Simulation summary

| formula | space group | system | method | remark | result |
|---|---|---|---|---|---|
| tetragonal Zr4MoIn3 | P4/mmm, #123 | neutral Zr vacancy (V_Zr) (12-fold site), 32-atom cell | PBEsol | - | average DOS within approximately ±0.4 eV of the Fermi level 0.605 states/eV per atom |
| monoclinic BaMg2Sb2 | C2/c, #15 | Te at the Sb position (Te_Sb), 1 in 16 | LDA | doubtful | net spin magnetisation per cell 0.001 Bohr magnetons; maximum local spin moment 0.001 Bohr magnetons |
| trigonal Zr3Ta3Al2C4 | P3m1, #156 | Sn at the Al position (Sn_Al) (next to 6 Al, 3 Ta and 3 Zr), 1 in 6 | r²SCAN+SOC | - | substitution energy E_sub -0.18 eV |
| cubic NH4At | P-43m, #215 | - | LDA | - | calculated direct band gap 4.986 eV |
| cubic AuGa2(111) slab | Fm-3m, #225 | 10.5 Å film | PBEsol | - | surface energy per unit area 0.81 J/m² |
| tetragonal IrNiSi | P4/nmm, #129 | - | PET-OMat-S (machine-learned potential) | without LO-TO splitting | top zone-centre optical mode 455 cm⁻¹ |
| NiAs-type ScTe | P63/mmc | Sn substituting for Sc, 1 in 24 | HSE06 | - | average DOS within approximately ±0.4 eV of the Fermi level 0.527 states/eV per atom |
| tetragonal LaYBC2 | I4mm, #107 | neutral B on the C site (B_C) (site 2 of 2), 25-atom cell, from the pure elements | optB88-vdW | doubtful: it includes the strain energy of another functional's geometry | defect formation energy 0.39 eV |